Calculated properties

| compound | case | theory | remark | core-level Zr 3d5/2 binding-energy shift (relative to the substrate's own line) [eV] |
|---|---|---|---|---|
| bare monoclinic ZrO2(-111) | surface Zr atom (bonded to 6 O, and to N of the adsorbate; 0.8 Å below the adsorbate-free surface's top heavy atom; one of 2 alike) beside intact adsorbed Zr(NEtMe)4, coverage 0.75 per nm² | HSE06 ΔSCF on r2SCAN+rVV10 geometries | its lab check passed, but had no case like this; less sure for a transition metal in a compound | -0.30 |